HfS₃ (hafnium trisulfide) (P2₁/m, No. 11), point defect As_S, Wyckoff 2e, x = 0.03, y = 0.25, z = 0.83 by r2SCAN+rVV10 with HSE06 band edges -> no. of unpaired e⁻ (charge +3) 0.00, no. of unpaired e⁻ (charge +2) 1, no. of unpaired e⁻ (charge +1) 0.00, no. of unpaired e⁻ (charge 0) 1, no. of unpaired e⁻ (charge -1) 0.00
(111)-oriented γ′-tetrairon nitride surface, terminated by half a plane of N over 4 Fe by r2SCAN -> vacuum work function 5.12 eV